Computed values

Q: What does r2SCAN+rVV10 give for Cu₃SrAs₂ (C2/m)?
A: The K0 is 74 GPa.

Task: estimate the r2SCAN+D4 result for TaSe (R3̄m).
Answer: shear modulus of elasticity 24 GPa and elastic modulus 63 GPa

Q: What does DFT (r2SCAN) give for the (010) surface of NaSrFe4As4 (Cmmm)?
A: The r2SCAN-calculated energy of nondissociative adsorption of H₂O is -0.85 eV.

Task: estimate the DFT (r2SCAN) result for the (111̄) facet of Pd₅B (P2₁/c).
Answer: surface energy σ 1.62 J m⁻²

Task: estimate the r2SCAN+rVV10 result for Y₂SiSe (R3̄m).
Answer: mass per unit volume 4.80 g cm⁻³, ΔE vs. competing phases 35 meV atom⁻¹, cohesive energy 5.58 eV atom⁻¹ and Fermi-level density of states 0.16 per eV per atom

Q: What does the study of adsorption in HSE06 (starting from r2SCAN's structures) give for the (110) facet of Pt₃Li₃As₂ (Cmcm)?
A: The hybrid-DFT (HSE06) adsorption energy for *H is -0.59 eV, the hybrid-DFT (HSE06) adsorption energy for *S is -1.234 eV and the difference in adsorption energies (H minus S) at the HSE06 level is 0.64 eV.

Task: estimate the DFT (r2SCAN) result for BaCO2 (Imm2).
Answer: mass per unit volume 4.02 g cm⁻³ and cohesive energy 5.65 eV atom⁻¹

Task: estimate the DFT (r2SCAN) result for the (10-14) surface of V3Mn3Si2 (R32) (no spin).
Answer: surface energy σ 3.01 J m⁻²

Task: estimate the r2SCAN+rVV10 result for the (100) facet of SnCu₂K₂Te₄ (Fmm2).
Answer: surface energy σ 0.32 J m⁻²

Task: estimate the DFT (r2SCAN) result for ZrLaSbO₆ (P312).
Answer: shear modulus of elasticity 55 GPa and elastic modulus 146 GPa

Task: estimate the DFT (r2SCAN) result for Ta₁₆Al₇SbO₄₈ (Fmmm).
Answer: mass per unit volume 8.45 g cm⁻³, ΔE vs. competing phases 112 meV atom⁻¹ and cohesive energy 7.01 eV atom⁻¹

Task: estimate the r2SCAN+rVV10 result for chalcopyrite CuGaTe2 (I-42d).
Answer: elongation of the equilibrium crystal habit 1.108, flatness of the Wulff polyhedron 1, Wulff area fraction of the main facet family 53 %, weighted surface energy of the Wulff shape 0.53 J m⁻², formation energy of a 5 nm nanoparticle -0.204 eV atom⁻¹ and ECS sphericity 0.92

Task: estimate the the study of adsorption in HSE06 (starting from r2SCAN's structures) result for the (011̄2) facet of Zr₃Y₅N₈ (R3̄m) (remark: on one of two sides that nearly tie).
Answer: hybrid-DFT (HSE06) adsorption energy for *O -0.412 eV

Task: estimate the r2SCAN for the defects, against the other code's G0W0 band edges result for orthorhombic ZrSrO₃ (Pnma).
Answer: n-type Fermi-level limit below the G₀W₀ conduction band edge -0.17 eV

Q: What does DD-RSH-CAM, as a correction to r2SCAN+rVV10 give for the (011) facet of Hg₄BiSe₂Cl₅ (P2₁/c)?
A: The E_vac − E_CBM (DD-RSH-CAM) is 3.61 eV and the DD-RSH-CAM ionization potential of the most stable surface is 7.21 eV.

Task: estimate the hybrid DFT (HSE06) result for Tb₂PbSe₄ (P2/m) (remark: 4f levels left out).
Answer: calculated Eg 2.15 eV

Q: What does r2SCAN+rVV10 give for Cr₂SiO₈ (P3̄)?
A: The shear modulus of elasticity is 31 GPa and the elastic modulus is 72 GPa.

Task: estimate the r2SCAN+rVV10 result for CdGaSbTe (R3m).
Answer: lowest antisite pair formation energy 0.38 eV

Task: estimate the an optimally tuned hybrid (PBE-based, with a spin-orbit correction) result for Ba2P2Se6 (P21/c).
Answer: calculated difference between the minimum direct gap and the fundamental gap with the optimally tuned hybrid functional 0.05 eV

Task: estimate the G0W0 with spin-orbit coupling result for MgTeO₄ (P2/c).
Answer: calculated Eg 4.56 eV

Task: estimate the DFT (r2SCAN) result for the (331) facet of Pt₂Zr₄C (Fd3̄m).
Answer: surface energy σ 2.17 J m⁻²

Task: estimate the DFT (r2SCAN) result for the (101̄0) facet of AlZr₂N MAX phase (remark: on (10−10), with the saddle 0.18 eV below the gas).
Answer: r2SCAN E_act for surface dissociation of H₂ (gas-phase initial state) 0 eV

Task: estimate the DFT (r2SCAN) result for the (110) facet of Ti₂AlO₅ (Cmcm).
Answer: r2SCAN-calculated energy of nondissociative adsorption of H₂ -0.16 eV

Experiment gives GeS (Pnma) a density of 4.24 g/cm³ (orthorhombic) and a cohesive energy of 715 kJ/mol (heats of formation).
Task: estimate the r2SCAN+rVV10 result for orthorhombic GeS (Pnma).
Answer: mass per unit volume 4.13 g cm⁻³, ΔE vs. competing phases 18 meV atom⁻¹ and cohesive energy 3.84 eV atom⁻¹